[PBEsol, with HSE06's band energies] zincblende CdTe (F-43m, #216), carriers: both: hole mobility from full matrix elements, along the best axis = 97 cm²/(V s), weighted hole mobility, the mobility times the density-of-states mass to the power 3/2 = 72 cm²/(V s), momentum relaxation time of holes = 31 fs, size of the Seebeck coefficient with 10¹⁸ holes per cm³, by that model = 450 μV/K, acoustic phonons' share of the holes' resistance, to the nearest 5% = 10 %, holes' density-of-states mass on HSE06's bands = 0.82 mₑ
[PBEsol, with HSE06's band energies] chalcopyrite CuAlSe2, carriers: holes: hole mobility from full matrix elements, along the best axis = 160 cm²/(V s), hole mobility in the basal plane, where the crystal is tetragonal, trigonal or hexagonal = 84 cm²/(V s), hole mobility along c, where the crystal is tetragonal, trigonal or hexagonal = 160 cm²/(V s), weighted hole mobility, the mobility times the density-of-states mass to the power 3/2 = 75 cm²/(V s), momentum relaxation time of holes = 52 fs, size of the Seebeck coefficient with 10¹⁸ holes per cm³, by that model = 430 μV/K